rhombohedral aluminium carbide (R3̄m), neutral interstitial Cu (Cuᵢ), supercell size: 28 atoms / DFT (PBE) / max. displacement of host atoms 0.233 Å
NbFeSb (niobium iron antimonide) (F4̄3m), neutral interstitial Cu (Cuᵢ), supercell size: 24 atoms / DFT (PBEsol) / max. displacement of host atoms 0.067 Å
GaInO₃ (R3c), neutral native O interstitial (Oᵢ), supercell size: 40 atoms / r2SCAN meta-GGA / max. displacement of host atoms 0.928 Å
Si₂CGe (Pmn2₁), neutral Si vacancy (V(Si)) (4-fold site), supercell size: 32 atoms / DFT (PBE) / max. displacement of host atoms 0.725 Å
Hg₂CdS₃ (P3m1), neutral native S interstitial (Sᵢ), supercell size: 24 atoms / DFT (PBEsol) / max. displacement of host atoms 0.842 Å
In₄Se₃S (P3m1), neutral native In interstitial (Inᵢ), supercell size: 32 atoms / PBE+D3(BJ) / max. displacement of host atoms 0.342 Å
Zr₃HfO₈ (I4̄2m), neutral interstitial H (Hᵢ), supercell size: 24 atoms / DFT (PBEsol) / max. displacement of host atoms 0.523 Å
In₄Te₅S (Cm), neutral interstitial H (Hᵢ), supercell size: 30 atoms / r2SCAN meta-GGA / max. displacement of host atoms 0.362 Å
rutile TiO2 (P42/mnm), neutral H interstitial, 24-atom cell / r2SCAN meta-GGA / max. displacement of host atoms 0.241 Å
Zr₂TiHfO₈ (I4̄2m), neutral native O interstitial (Oᵢ), supercell size: 24 atoms / DFT (PBEsol) / max. displacement of host atoms 0.792 Å
GeSi₅ (Imm2), neutral native Si interstitial (Siᵢ), supercell size: 30 atoms / DFT (PBEsol) / max. displacement of host atoms 0.172 Å
ZrHf₃O₈ (Amm2), neutral O vacancy (V(O)) (site 2 of 6), supercell size: 24 atoms / DFT (PBE) / max. displacement of host atoms 0.090 Å
Bi₂O₂Te (bismuth oxytelluride) (I4/mmm), neutral native Te interstitial (Teᵢ), supercell size: 25 atoms / r2SCAN meta-GGA / max. displacement of host atoms 0.777 Å
GeSi2 (I-4m2), neutral Si interstitial, 30-atom cell / DFT (PBE) / max. displacement of host atoms 0.109 Å
HfZrO₄ (HZO) (P4̄m2), neutral O vacancy (V(O)) (next to 2 Zr), biaxially strained by -1% in the (001) plane, cell of 24 atoms / DFT (PBEsol) / max. displacement of host atoms 0.084 Å
IrMo (P6̄m2), neutral interstitial N (Nᵢ), supercell size: 36 atoms / DFT (PBEsol) / max. displacement of host atoms 0.132 Å